Formula & System & Functional & Remark & Transition level above valence band of monolayer WSe2 (+1/0) [eV] & Transition level below conduction band of monolayer WSe2 (+1/0) [eV] & Transition level above valence band of amorphous Al2O3 (+1/0) [eV] & Transition level below conduction band of amorphous Al2O3 (+1/0) [eV] \\
\hline
near-interface hydrogen interstitial in a-Al$_2$O$_3$/ML-WSe$_2$ & 0.4 Å into the monolayer WSe2 from interface 2, bonded to 1 O at charge +1, bonded to 1 Al at charge -1 & HSE06+D3(BJ) & one site in one model; one charge is only metastable; a charge may be bound only by the small cell; its depth differs with its charge; this method missed its lab check & 2.48 & -0.73 & 4.68 & 0.76 \\